Simulation summary

## β-silicon nitride [P6_3/m, No. 176], C_{Si}, charge 0, Cs symmetry, local vibrational mode: the highest of 3, in a phonon gap
r²SCAN results
proportion of the vibrational mode's kinetic energy localised on the carbon of the defect: 0.45
fraction of the mode's kinetic energy on an N atom 1.54 Å from the defect's C (largest fraction among 3 such atoms): 0.20
modal KE fraction (N neighbour, 1.53 Å from defect C): 0.08
mode kinetic energy fraction on N at 1.54 Å from the defect C atom (2nd highest value among 3 such neighbors): 0.03
fraction of the mode's kinetic energy on an N atom 1.54 Å from the defect's C (3rd largest fraction among 3 such atoms): 0.03
vibration angle of the defect's C atom with respect to the c-axis: 89 deg

## wurtzite aluminum nitride [P6_3mc, No. 186], H_{i}-N_{i} associate, charge 0, C1 symmetry, local vibrational mode: the 3rd highest of 4, mainly a stretch of N-N
r²SCAN results
proportion of the vibrational mode's kinetic energy localised on the nitrogen of the defect: 0.61
fraction of the mode's kinetic energy on one N atom 1.46 Å from the defect N atom: 0.33
modal KE fraction (Al neighbour, 1.82 Å from defect N): 0.03
vibration angle of the defect's N atom with respect to the c-axis: 9 deg

## α-gallium nitride, B_{Ga}, charge 0, C3v symmetry, local vibrational mode: the highest of 4, 2-fold degenerate
r²SCAN results
remark: may lie within the host's longitudinal optical band
proportion of the vibrational mode's kinetic energy localised on the boron of the defect: 0.36
modal KE fraction (N neighbour, 1.67 Å from defect B): 0.11
modal KE fraction (N neighbour, 1.68 Å from defect B): 0.10
fraction of the mode's kinetic energy on an N atom 1.66 Å from the defect's B (larger fraction of 2 such atoms): 0.07
kinetic energy distribution (KED) fraction for the more weakly contributing of 2 N atoms located 1.66 Å from the defect B: 0.07

## alpha-quartz silica, C_{Si}-K_{i} associate, charge +1, C1 symmetry, local vibrational mode: the 2nd highest of 4, in a phonon gap
r²SCAN results
remark: may depend on the cell's size and k-points
kinetic energy distribution (KED) fraction for the more weakly contributing of 2 O atoms located 1.36 Å from the defect C: 0.02
vibration angle of the defect's C atom with respect to the c-axis: 89 deg

## diamond cubic silicon, C_{Si}-Sb_{Si} associate, charge -1, Cs but nearly C3v symmetry, local vibrational mode: the 2nd highest of 2
r²SCAN results
proportion of the vibrational mode's kinetic energy localised on the carbon of the defect: 0.80
fraction of the mode's kinetic energy on a Si atom 1.89 Å from the defect's C atom: 0.11
kinetic energy fraction of the mode localized on the larger contributor of the 2 Si neighbors at 1.88 Å from the defect C: 0.04
fraction of the mode's kinetic energy on a Si atom 1.88 Å from the defect's C atom (smaller fraction of 2 such atoms): 0.04
tilt of the defect C atom's oscillation direction away from ⟨111⟩: 21 deg

## sinoite (disilicon dinitride oxide), N_{O}-V_{O} associate, charge -1, Cs symmetry, local vibrational mode: the highest of 2, an asymmetric Si-N-Si stretch
r²SCAN results
remark: the structure may be metastable in r2SCAN
proportion of the vibrational mode's kinetic energy localised on the nitrogen of the defect: 0.76
kinetic energy fraction of the mode localized on the larger contributor of the 2 Si neighbors at 1.62 Å from the defect N: 0.09
fraction of the mode's kinetic energy on a Si atom 1.62 Å from the defect's N atom (smaller fraction of 2 such atoms): 0.09

## bixbyite indium oxide [Ia-3, No. 206], C_{O}-Zn_{In} associate, charge +3, C1 symmetry, local vibrational mode: the 2nd highest of 3
r²SCAN results
proportion of the vibrational mode's kinetic energy localised on the carbon of the defect: 0.57
modal KE fraction (O neighbour, 1.29 Å from defect C): 0.32
modal KE fraction (O neighbour, 1.28 Å from defect C): 0.11
tilt of the defect C atom's oscillation direction away from ⟨100⟩: 22 deg

## monoclinic HfO2 [P21/c], Si on Hf's site next to interstitial H, charge -1, C1 symmetry, local vibrational mode: the 4th highest of 6, a bend or wag of H across its bond to Si
r²SCAN results
proportion of the vibrational mode's kinetic energy localised on the hydrogen of the defect: 0.49
proportion of the vibrational mode's kinetic energy localised on the silicon of the defect: 0.20
modal KE fraction (O neighbour, 1.63 Å from defect Si): 0.15
modal KE fraction (O neighbour, 1.64 Å from defect Si): 0.06
modal KE fraction (O neighbour, 1.66 Å from defect Si): 0.02

## m-zirconia, N_{i}, charge +3, C1 symmetry, local vibrational mode: the highest of 3, mainly a stretch of O-N
r²SCAN results
proportion of the vibrational mode's kinetic energy localised on the nitrogen of the defect: 0.57
modal KE fraction (O neighbour, 1.26 Å from defect N): 0.36
modal KE fraction (O neighbour, 1.28 Å from defect N): 0.06

## HfZrO4 (HZO) [Pc, No. 7], Si_{Hf}-H_{i} associate, polar orthorhombic phase, Hf and Zr in alternate (001) planes, charge -1, C1 symmetry, local vibrational mode: the 2nd highest of 6, a bend or wag of H across its bond to Si
r²SCAN results
proportion of the vibrational mode's kinetic energy localised on the hydrogen of the defect: 0.84
modal KE fraction (O neighbour, 1.66 Å from defect Si): 0.06
modal KE fraction (O neighbour, 1.64 Å from defect Si): 0.06

## h-boron nitride, V_{B}-H_{i} associate, at the measured lattice, charge 0, Cs symmetry, local vibrational mode: the only one, mainly a stretch of N-H
r²SCAN results
proportion of the vibrational mode's kinetic energy localised on the hydrogen of the defect: 0.93
modal KE fraction (N neighbour, 1.02 Å from defect H): 0.07
vibration angle of the defect's H atom with respect to the c-axis: 88 deg

## 2H-WS2 [P63/mmc], Cl on S's site next to N on S's site, 2H polytype, at the measured lattice, charge 0, C3v symmetry, local vibrational mode: the highest of 3, 2-fold degenerate
r²SCAN results
proportion of the vibrational mode's kinetic energy localised on the nitrogen of the defect: 0.96

## 4H-silicon carbide, C_{i}-H_{i} associate, 4H polytype, charge +1, Cs symmetry, local vibrational mode: the 3rd highest of 6, a bend or wag of H across its bond to C
r²SCAN results
proportion of the vibrational mode's kinetic energy localised on the hydrogen of the defect: 0.82
proportion of the vibrational mode's kinetic energy localised on the carbon of the defect: 0.12
fractional contribution to the mode kinetic energy from one C neighbor 1.34 Å from the defect's C: 0.05
vibration angle of the defect's H atom with respect to the c-axis: 49 deg

## alpha-Al2O3 [R-3c], C on O's site next to Si on Al's site, charge -3, C1 symmetry, local vibrational mode: the highest of 2, shared by the defect's C and Si
r²SCAN results
proportion of the vibrational mode's kinetic energy localised on the carbon of the defect: 0.76
proportion of the vibrational mode's kinetic energy localised on the silicon of the defect: 0.18
vibration angle of the defect's C atom with respect to the c-axis: 64 deg

## zinc-blende indium phosphide [F-43m, No. 216], N_{P}-V_{P} associate, charge +3, Cs symmetry, local vibrational mode: the 3rd highest of 3
r²SCAN results
proportion of the vibrational mode's kinetic energy localised on the nitrogen of the defect: 0.91
tilt of the defect N atom's oscillation direction away from ⟨111⟩: 4 deg

## β-Ga2O3 [C2/m], C on O's site, charge -1, at a 3-fold site of O, Cs symmetry, local vibrational mode: the 2nd highest of 2
r²SCAN results
proportion of the vibrational mode's kinetic energy localised on the carbon of the defect: 0.88
kinetic energy fraction of the mode localized on the larger contributor of the 2 Ga neighbors at 1.87 Å from the defect C: 0.04
fraction of the mode's kinetic energy on a Ga atom 1.87 Å from the defect's C atom (smaller fraction of 2 such atoms): 0.04

## InGaZnO4 (IGZO) [P2/m, No. 10], Al_{Ga}-N_{O} associate, Ga and Zn ordered in rows, charge +2, C1 but nearly Cs symmetry, local vibrational mode: the 4th highest of 4 found about its light atoms, mainly a stretch of Al-N
r²SCAN results
remark: the defect has a further local mode, which wasn't calculated; may lie within the host's longitudinal optical band
fraction of the mode's kinetic energy on an O atom 1.76 Å from the defect's Al (larger fraction of 2 such atoms): 0.30
kinetic energy distribution (KED) fraction for the more weakly contributing of 2 O atoms located 1.76 Å from the defect Al: 0.29
proportion of the vibrational mode's kinetic energy localised on the nitrogen of the defect: 0.18
modal KE fraction (O neighbour, 1.82 Å from defect Al): 0.13